First-principles data

Compound & Symmetry & System & Theory & Remark & Bulk modulus [GPa] \\
\hline
Mn2PtPdNi4 & Pmm2 & - & MACE-MPA-0 (machine-learned potential) & - & 184 \\
beryllium copper gallium telluride Be2CuGaTe4 & I-42m & - & DFT-HSE06 & - & 56 \\
Sc2SbBi & R-3m & - & PET-OMat-S (machine-learned potential) & - & 60 \\
Na2CdSTe & P3m1 & - & BEEF-vdW & - & 26 \\
TiSiC2 & P63mc & - & PET-OMat-S (machine-learned potential) & - & 173 \\
Mg2Cd2S3Te & R3m & - & DFT-PBEsol & - & 52 \\
CrNi3S4 & P-43m & - & DFT-r2SCAN & - & 65 \\
CaIn2GeO6 & R-3 & - & DFT-PBEsol & - & 102 \\
TiMoGe2Si2 & F222 & - & DFT-PBEsol & - & 164 \\
Sc4GeTe3 & Pm-3m & - & MACE-MPA-0 (machine-learned potential) & - & 62 \\
Ag2CdGeTe4 & I-42m & - & PET-OMAD-S (machine-learned potential) & - & 45 \\
W-Ru-Cu-Ni compound W2Ru2Cu3Ni & Cm & - & DFT-PBEsol & - & 258 \\
Pt-Rh-Al compound Pt3Rh2Al & Cmmm & - & DFT-r2SCAN & - & 251 \\
LiO2Cl & Cmcm & - & rev-vdW-DF2 & - & 29 \\
Li2SrO2 & P-3m1 & - & DFT-PBEsol & - & 84 \\
Sc-Rh-In compound ScRh4In3 & R-3m & - & DFT-PBEsol & - & 172 \\
sodium thallium gold iodide NaTlAu2I4 & I222 & - & PET-OMAD-S (machine-learned potential) & doubtful: it relaxed to a cell whose proportions differ from the given one's by over 8% & 13 \\
sodium nickel hydride Na2NiH4 & I4/mmm & - & DFT-r2SCAN & - & 44 \\
Zn2Cd3Hg3Se2Te6 & P1 & - & MACE-MPA-0 (machine-learned potential) & - & 37 \\
scandium titanium nitride Sc2Ti3N4 & P-3m1 & - & SevenNet-0 (machine-learned potential) & - & 148 \\
FeCo2Pt5 & Cmmm & - & SevenNet-0 (machine-learned potential) & - & 210 \\
MgSc2Se2Te2 & C2 & - & DFT-HSE06 & - & 21 \\
Mg2Zn5Se2Te5 & R3m & - & PET-OMat-S (machine-learned potential) & - & 42 \\
Lu2SiSe & R-3m & - & DFT-PBEsol & - & 75 \\
barium vanadium manganese phosphide BaVMnP2 & I-4m2 & - & DFT-r2SCAN & doubtful: the cells may be in different spin or electronic states, so their differences needn't come from the stated change & 67 \\
L12 Ni3Ge & - & - & HISS & - & 223 \\
potassium indium hydride K2InH5 & P4/mmm & - & DFT-r2SCAN & - & 18 \\
Ag-Pd-Zn compound AgPd2Zn & Fm-3m & starting from the Fm-3m structure & DFT-PBEsol & - & 161 \\
scandium platinum telluride Sc6PtTe2 & P-62m & - & PET-OMAD-S (machine-learned potential) & - & 78 \\
Lu-Ni-Zn compound LuNiZn4 & F-43m & - & DFT-PBEsol & - & 108 \\
Mn4AuC2As & P-6m2 & - & PET-OMat-S (machine-learned potential) & - & 176 \\
VCo2Ge & Fm-3m & - & DFT-PBEsol & - & 223 \\